Simulation summary

one Zr atom on free-standing monolayer h-BN with a divacancy by HSE06+rVV10 on r²SCAN+rVV10 geometries (remark: the same calculation in r2SCAN+rVV10 missed its lab check) -> binding energy (at its deepest site, against the free atom, positive if bound) 9.64 eV, energy relative to an adatom on the pristine sheet (at its deepest site) -8.53 eV
one V atom on free-standing pristine monolayer 1H-NbS2 by RPBE on rev-vdW-DF2 geometries (remark: the same calculation in r2SCAN+rVV10 missed its lab check) -> binding energy (at its deepest site, against the free atom, positive if bound) 5.07 eV, energy relative to the free atom (at the transition state for passing through) -2.42 eV
one nickel atom on free-standing monolayer 1H-MoTe₂ with oxygen in place of one tellurium of the upper face by r²SCAN+rVV10 (remark: this method missed its lab check) -> binding energy (at its deepest site, against the free atom, positive if bound) 3.41 eV, energy relative to the free atom (at the transition state for passing through) -2.58 eV, energy relative to bulk Ni (at its deepest site) 1.44 eV, energy relative to bulk Ni (at the transition state for passing through) 2.26 eV
isolated Li atom on substrate-free 1H-MoSe₂ single layer with two side-by-side through-thickness Se divacancies by RPBE on r²SCAN+rVV10 geometries (remark: the same calculation in r2SCAN+rVV10 missed its lab check) -> binding energy (at its deepest site, against the free atom, positive if bound) 2.66 eV, energy relative to the free atom (at the transition state for passing through) -1.33 eV, energy relative to an adatom on the pristine sheet (at its deepest site) -1.58 eV, energy relative to an adatom on the pristine sheet (at the transition state for passing through) -0.25 eV